Computed values

We ran LDA against the same mixture relaxed again on PtTl2 intermetallic (I4/mcm) (compare: mixture) and found that its energy in LDA above the mixture of its competing phases is 5 meV per atom.
When MnNi5 intermetallic (Cmmm) (compare: mixture) is calculated with LDA against the same mixture relaxed again, the energy in LDA above the mixture of its competing phases is 6 meV per atom.